Simulation summary

| compound | system | functional | remark | energy barrier for the domain wall to step through the defect in the easier direction [eV] | energy barrier for the DW to step through the point defect, hard direction of motion [eV] | largest overall uphill energy for the domain wall to get past the defect, easier of the two directions [eV] | overall DW propagation barrier across the defect site (harder direction) [eV] |
|---|---|---|---|---|---|---|---|
| Al_Hf at the 180° domain wall on (010) in polar orthorhombic HfO2 (space group Pca2_1) | with the tetragonal pattern reversed and the polar layers in register, which is locally Pbca, at -2% biaxial strain across the polar axis, charge -1, defect at (0, 0, 0) of the non-polar parent's cell, one defect per 52 Å² of wall, wall moving with oxygen crossing the cation plane | LDA on r2SCAN+rVV10 geometries | not checked against measurements; uncorrected for its images' field, which can attract the wall | 0.613 | 0.769 | 0.928 | 0.935 |